Calculated properties

With DFT-r2SCAN, we obtain for a Zn atom (with a share of the trapped electrons; neighbours O at 1.96, 2.05 and 2.18 Å; nearest metal Zn at 2.57 Å; 1.5 Å from the defect) at an O vacancy (charge 0; the missing O was bonded to 1 In and 3 Zn; nearest metals Zn at 1.5 Å, Zn at 1.7 Å, In at 1.9 Å, Zn at 2.5 Å and Zn at 3.6 Å) in amorphous multicomponent oxide with In, Ga and Zn cations in a mole ratio of 1:1:4 (remark: a learned potential made the glass) an increase in s-electron count within the atomic sphere relative to the same atom without the defect of 0.06.